formula; space group; system; theory; result
AgAu2In; Cmc21; -; DFT (PBEsol); lowest optical phonon at the zone centre (negative if imaginary) 15.56 cm⁻¹
tetragonal BaMgAsH; P4/nmm; -; SevenNet-0 (machine-learned potential); lowest optical phonon at the zone centre (negative if imaginary) 62.35 cm⁻¹
cubic KPbTa₂O₆; Fm3̄m; -; MACE-MPA-0 (machine-learned potential); lowest optical phonon at the zone centre (negative if imaginary) 35.58 cm⁻¹
rhombohedral InAlO₃; R3c; ε_biax = -2% in the (101̄0) plane; DFT (PBEsol); "lowest optical phonon at the zone centre (negative if imaginary) 141.7 cm⁻¹; mean electronic relative permittivity 4.262; long-wavelength refractive index (mean over directions) 2.064"